With r2SCAN+rVV10, we obtain for clean alpha-phase MoO3(010) substrate after HfI4 adsorption (0.77 intact molecules per nm²) (remark: the gap nearly closes, so it's sensitive to the cell and method; at best metastable, as a reacted form is lower in r2SCAN+rVV10) a sum of the net atomic Bader charges over the adsorbate of 0.29 e and an adsorption-induced vacuum level shift of 0.30 eV.

Calculations on the reaction La* + pyridine(g) → La(py)* (py = pyridine) at a top La atom (originally bonded to 8 Cl) on (10-10) LaCl3 (cell area 1.96 nm²) with rev-vdW-DF2//r2SCAN+rVV10 (remark: not checked against measurements) yield a ligand uptake energy (negative = exothermic) of -1.20 eV.

Calculations on a single Mo adatom on Pd_1ML/Mo(110) (pseudomorphic) with transition-state theory on PBEsol with r2SCAN+rVV10's prefactor (remark: not checked against measurements; functionals disagree on its spin; the added element's arrangement is assumed; the prefactor is assumed, and may be tenfold off) yield a Γ_ex per path for adatom exchange with a surface atom at 25 °C of 7.7e+06 s⁻¹, a Γ_ex per path for adatom exchange with a surface atom at 100 °C of 9.9e+07 s⁻¹, a Γ_ex per path for adatom exchange with a surface atom at 250 °C of 1.8e+09 s⁻¹ and a Γ_ex per path for adatom exchange with a surface atom at 400 °C of 9.1e+09 s⁻¹.

With DFT (PBEsol), we obtain for a supported Sb_3 cluster on bare m-HfO2(-111) (adsorbed without reacting with the surface) (remark: the same calculation in r2SCAN+rVV10 missed its lab check; the heaped form may be barely stable, or a saddle) an energy of the heaped or upright form less the flat-lying form of 0.98 eV.